DFT results

- GeH$_3$Cl (space group Cmc2$_1$): rVV10 (remark: doubtful) directionally averaged hole effective mass (harmonic mean) 1.322 m_0
- Zr$_2$Mo$_2$C$_3$N (space group R-3m): DFT-PBEsol cell volume per atom 11.2 A^3/atom
- CsCuSe (space group Cmcm): PET-MAD-S 1.6+D3(BJ) (machine-learned potential) arithmetic mean of the Voigt and Reuss shear moduli 7.01 GPa, Young's modulus E in the Hill approximation 18.42 GPa, VRH Poisson's ratio 0.314, aggregate compressional wave velocity V$_P$ 2.457 km s⁻¹, shear sound speed (polycrystalline) 1.280 km s⁻¹, Debye temperature from elastic constants 129.6 K
- LaPdAuSn$_2$ (space group P4/nmm): optB86b-vdW (remark: doubtful: it includes the strain energy of another functional's geometry) formation energy from the elements -0.76 eV/atom
- BaAu$_2$HfTe$_4$ (space group I222): MS0 m$_e$* 0.69 m_0
- Zr$_2$N$_2$Te (space group Immm): DFT (r2SCAN) (remark: doubtful) m$_e$* 0.40 m_0
- Al$_8$PAs$_5$Sb$_2$ (space group R3m), +1% biaxial strain in the (11-20) plane: DFT (r2SCAN) cell volume per atom 24.5 A^3/atom
- PtS (space group P4$_2$/m): hybrid DFT (HSE06) calculated E$_g$ (direct) 1.370 eV; vs experiment: PtS (tetragonal, B17, P42/mmc): optical gap = 0.8 eV (polycrystal)
- GaAlS$_3$ (space group Cmc2$_1$), -2.25% biaxial strain in the (010) plane, other dimensions held: PET-OMAD-S+D3(BJ) (machine-learned potential) total energy per atom referenced to zero strain 12.12 meV/atom, mean in-plane stress (negative in compression) -4.922 GPa
- Cr$_2$Ni$_3$Ir$_3$ (space group Fmmm): PET-OMat-S (machine-learned potential) arithmetic mean of the Voigt and Reuss shear moduli 128.7 GPa, Young's modulus E in the Hill approximation 328.2 GPa, VRH Poisson's ratio 0.275, aggregate compressional wave velocity V$_P$ 5.434 km s⁻¹, shear sound speed (polycrystalline) 3.029 km s⁻¹, Debye temperature from elastic constants 430.7 K
- triclinic ordered Ag$_{2}$HgSiSe$_{0.5}$S$_{0.5}$Te$_{3}$ (space group P1): PBE0 (remark: doubtful) calculated energy gap 1.17 eV
- Cu$_4$ZnHgSn$_2$Se$_4$Te$_4$ (space group Amm2): DFT-PBEsol density of states N(E) averaged over approximately E$_F$ ± 0.4 eV 0.187 states/eV per atom
- PbSi$_5$Ge$_6$ (space group C222): GFN1-xTB (tight binding) (remark: without LO-TO splitting) highest-frequency Γ mode without LO–TO splitting 325 cm⁻¹
- GaAl3BP5 (space group R3m), +0.5% biaxial strain in the (10-10) plane: hybrid DFT (HSE06) calculated energy gap 1.82 eV
- HfSnPtSe$_6$ (space group R3), at 1 GPa: rev-vdW-DF2 calculated energy gap 0.28 eV
- Lu$_2$Ni$_4$InSi$_3$ (space group P-4m2): DFT (r2SCAN) cell volume per atom 15.3 A^3/atom
- MnPtSe$_4$ (space group C2/m): rMGGAC net spin moment 0.51 Bohr magnetons per atom
- Au$_5$Ag$_4$Bi (space group P3m1): vdW-DF-C09 (remark: doubtful: it includes the strain energy of another functional's geometry) formation energy from the elements 0.23 eV/atom
- Sn5Te7 (space group P-3m1): DFT (LDA) density of states N(E) averaged over approximately E$_F$ ± 0.4 eV 0.549 states/eV per atom
- Mg$_2$Cd$_2$SSe$_3$ (space group P3m1): HSE12 calculated E$_g$ (direct) 2.593 eV
- In2Al3P4Sb (space group Imm2): WC cell volume per atom 23.9 A^3/atom
- MgHg$_3$SeTe$_3$ (space group P3m1): M06-SX calculated E$_g$ (direct) 0.313 eV, directionally averaged hole effective mass (harmonic mean) 0.110 m_0
- Li$_2$HgSiSSe$_3$ (space group Cm): optB88-vdW+U calculated E$_g$ (direct) 1.444 eV
- Ga2AlP2As (space group I4/mmm): GFN1-xTB (tight binding) (remark: without LO-TO splitting) highest-frequency Γ mode without LO–TO splitting 242 cm⁻¹
- Ag$_2$HfWO$_6$ (space group R3): DFT (r2SCAN) (remark: doubtful: two programs disagree under PBEsol) lowest photon energy hν with α ≥ 10 μm⁻¹ 2.780 eV, R(589 nm) 19.32 %, real refractive index (589 nm) 2.569, k at 193 nm 1.063
- C10H8 (space group P21/c): rVV10 softest optical mode frequency at q = 0 (negative if unstable) 58.97 cm⁻¹
- Be$_4$Zn$_2$Se$_5$Te (space group P3m1): DFT-PBEsol directionally averaged hole effective mass (harmonic mean) 0.373 m_0
- NpO$_2$F$_2$ (space group R-3m): rVV10 net spin moment 0.20 Bohr magnetons per atom
- Zn$_3$As$_2$ (space group P-3m1): DFT (r2SCAN) density of states N(E) averaged over approximately E$_F$ ± 0.2 eV 0.191 states/eV per atom
- n = 2 Ruddlesden–Popper Ba$_3$Hf$_2$S$_7$: SCAN+rVV10 m$_e$* 0.27 m_0
- BaSrLa$_2$N$_2$O$_2$ (space group R3m), R3m order with 10% unlike pairs: hybrid DFT (HSE06) calculated energy gap 1.10 eV
- Ru$_2$Al$_3$ (space group I4/mmm), +1.5% uniaxial strain along [100], other dimensions held: DFT-PBEsol total energy per atom referenced to zero strain 3.143 meV/atom, uniaxial normal stress (compression negative) 4.926 GPa